Calculations on Si_3≡Si• with added NH<sub>2</sub> near the interface of HfO<sub>2</sub> on Si(001) (at a depth of 0.7 Å in Si, measured from interface 2 between its lower (001) face and HfO<sub>2</sub>) with HSE06 (remark: one site in one model; the site was built around H, so may be tight; a lower structure may be missing; the passivant also bonds to other atoms; its depth differs with its charge; not checked against measurements) yield a free-radical NH<sub>2</sub> binding energy (positive for binding), total charge 0 unchanged of 4.76 eV, an E<sub>bind</sub> (> 0 for bound) with respect to free NH<sub>2</sub>•, E<sub>F</sub> at VBM(Si) of 4.76 eV, a binding energy (positive if bound) relative to a free NH<sub>2</sub> radical, Fermi level at mid-gap of Si of 4.24 eV and an energy released on binding a free NH<sub>2</sub> radical, Fermi level at the conduction band minimum of Si of 3.68 eV.